Simulation summary

Formula  System  Method  Remark  Result
amorphous InGaZnO4 (bare surface)  one impact of a neutral 25 eV Ar atom, incidence along the surface normal, lateral distance 0.86 Å to the O atom 2.0 Å below the top and 1.02 Å to the Zn atom 2.0 Å below the top, slab temperature 0 K  r²SCAN  not checked against measurements; one trajectory, not a mean; a learned potential made the glass  ΔE from the pre-impact slab and free projectile to the relaxed slab and everything that left it, at rest 1.50 eV
ZrO2 (polar orthorhombic, Pca2_1) co-doped with Y on 3.12% and Gd on 3.12% of cation sites, with charge-compensating vacancies on 1.56% of the O sublattice  relaxed lattice parameters and positions (zero stress), one Zr30YGdO63 SQS, no configurational averaging  r2SCAN+rVV10  -  mean Born effective charge on Y atoms 4.02 e; mean Born effective charge on Zr atoms 5.34 e; mean Born effective charge on Gd atoms 4.03 e; mean Born effective charge on O atoms -2.67 e
the aqueous cleavage of the Sn-O bond of Sn(OH)3-OSn(OH)2CH3 (a cluster model of a tin-oxo resist) by acid hydrolysis with H3O⁺  3 further explicit waters, etchant at 1 mol/L, hydrolysis  r2SCAN-D4/SMD//B3LYP-D4  this method missed its lab check; the metal has fewer neighbors than in many solids, so may react far more easily than its film; the metal may hold too few waters; ωB97M-V's barriers on metals are below measured ones; forms with a further bridge, which can be much lower, were left out  ΔG‡ at 25 °C (maximum rise in G from the reactants or any prior minimum) 31.6 kJ mol⁻¹; log10 of the pseudo-first-order Eyring rate constant per bond in s⁻¹ at 25 °C and 1 mol/L etchant 7.3
one P atom on free-standing monolayer h-BN with a tetravacancy centred on a missing N (the N and its three neighbours) whose 6 edge atoms are O  -  HSE06-D3(BJ) on r2SCAN+rVV10 geometries  r2SCAN+rVV10 missed the one such barrier measured; the atom probably desorbs more easily than it passes; assumes that the spin changes freely; partly strain, at r2SCAN+rVV10's lattice constant  ΔE‡ for passage through the sheet (from the landing site) 1.98 eV
AlHCl2(a) → AlCl2(a) + H(a) on RuAl(110)-Al/Ru  -  RPBE//rev-vdW-DF2  the top lies below the separated reactants or products  energy barrier for the surface reaction from the adsorbed initial state 0.03 eV; Ea,app (from the gas-phase reactant) -2.11 eV
an O vacancy near the interface of amorphous SiO2 on monolayer MoS2  3.2 Å into the amorphous SiO2 from interface 2, at a site bonded to 2 Si  HSE06+D3(BJ)  one site in one model; not converged with the cell's size; this method missed its lab check  effective correlation energy U_eff at charge state +1 -0.85 eV
a single Co adatom at a close-packed step of Ta(110)  -  transition-state theory on r2SCAN+rVV10 with PBEsol's prefactor  this method missed its lab check on barriers; functionals disagree on its spin; the slab's magnetism may be an artefact  k_edge per path for hopping along the step foot (T = 25 °C) 53000 s⁻¹; k_edge per path for hopping along the step foot (T = 100 °C) 1.9e+06 s⁻¹; k_edge per path for hopping along the step foot (T = 250 °C) 1.1e+08 s⁻¹; k_edge per path for hopping along the step foot (T = 400 °C) 1e+09 s⁻¹
one N2 molecule on free-standing graphene with a six-atom hole (one ring)  chemisorbed  r2SCAN+rVV10  one such state, which may not be the lowest  perpendicular distance d of the centre of mass from the sheet's central plane 0.03 Å; in-plane distance from the molecule's centre of mass to the defect centre 1.33 Å; molecular tilt angle relative to the sheet normal 90 °; QTAIM charge of the molecule -1.16 e; d_min(N_mol–C_sheet) 1.36 Å; r(N-N) of the molecule 1.295 Å
β-Si3N4(0001) with 6.0 × 10¹⁴ NH2/cm² and 6.0 × 10¹⁴ NH/cm²  etch step (*N)2(*NH)Si(OCH3) + HCl(g) → (*N)2(*NH)SiCl + CH3OH(g) (HCl replacing OCH3), in-plane cell area of 1.50 nm²  HSE06-D3(BJ)//r2SCAN+rVV10  not checked against measurements; a proton is already shared or passed in the adsorbed state  adsorption energy ΔE_ads of the unreacted species (more negative = more strongly bound) -1.10 eV
Ga vacancy decorated with 3 H near the a-SiO2/a-InGaZnO4 heterointerface  2.6 angstroms inside the InGaZnO4 (amorphous) from interface 1  HISS  one site in one model; shallow levels aren't counted; the passivant doesn't stay bonded at the defect; includes a wider rearrangement of the stack  stable charge state at the a-InGaZnO4 VBM 6 e; equilibrium charge state at EF = EC in a-InGaZnO4 0.00 e
clean platinum (111) surface  ordered monolayer of the amine C6H7N (R-NH2 → RNH2*, R = phenyl), molecular coverage 3.75 nm⁻², 1 per periodic cell  rev-vdW-DF2  -  avg. no. of bonds to substrate 1 per molecule; adsorbate nitrogen to surface platinum bond length 2.20 Å
amorphous indium gallium zinc oxide with an atomic ratio of In:Ga:Zn = 3:2:1  O atom (bonded to 1 In, 1 Ga and 1 Zn; 2.96 Å from the defect) at an O vacancy (charge +2; the missing O was bonded to 1 In, 1 Ga and 1 Zn; nearest metals Ga at 2.2 Å, In at 2.5 Å, Zn at 2.6 Å, In at 3.1 Å and Ga at 3.5 Å)  LAK on r2SCAN geometries  such values missed their lab check; a learned potential made the glass  ¹⁷O quadrupole coupling constant (C_Q) 4.03 MHz
AlClI2/D0_23-ZrAl3(110) (Al-terminated)  -  r2SCAN+rVV10//rev-vdW-DF2  the same calculation in rev-vdW-DF2 missed its lab check; some starts fell apart, so it may be short-lived  adsorption energy, with more negative values meaning stronger binding -2.61 eV; formation energy w.r.t. Al(s) + HCl(g) + HI(g) + H2(g) -5.53 eV
4H-SiC  fluorine–beryllium complex (F_C–Be_Si), 4H polytype, charge 0, spin 1/2, on the hexagonal site of Si and the quasi-cubic site of C, about C1 symmetry, nucleus: C with 4 Si at 1.88 to 1.89 Å, 4.6 Å from the atom with the most spin  DD-PBE0 on HSE06 geometries  this charge is never the stable one  ¹³C Fermi contact term a 17.5 MHz; axial component b of the carbon-13 hyperfine tensor (A∥ = a + 2b) 1.32 MHz; spin density integrated over the atom's Voronoi cell 0.015 electrons
Si0.5Ge0.5(100) with every Si–Ge dimer saturated by OH (on Si) and H (on Ge), adjacent dimers in a row oppositely oriented  Cl atom (in Cl3Ti; bonded to Ti; accepting an H bond from O; one of 3 alike) of the adsorbed product of the step O-H* + TiCl4 → O-TiCl3* + HCl, adsorption density 0.82 nm⁻²  HSE06 ΔSCF on r2SCAN+rVV10 geometries  its lab check passed, but had no case like this; one random arrangement of the alloy; the product may have lower forms; less sure, as electrons probably drifted into a level that the hole pulls down  BE(Cl 2p3/2) relative to E_vac of the surface prior to adsorption (single-line experimental calibration) 203.99 eV
MoO2Cl2 on NH2/H-terminated GaN(10-10), one NH2 per top Ga and one H per top N  1.01 intact molecules per nm²  ωB97M-V//r2SCAN+rVV10  not checked against measurements  Ead (negative values indicate attraction to the surface) -1.78 eV